Compound  Case  Functional  Shortest Ag-Rh distance from the solute [Å]  Bader charge of the Ag solute [e]  Voronoi volume of the Ag solute [Å³]
Ag at the Σ5 (001) twist grain boundary in fcc Rh  most stable solute configuration, Γ = 1/0.72 atoms/nm²  r²SCAN  2.78  0.07  16.0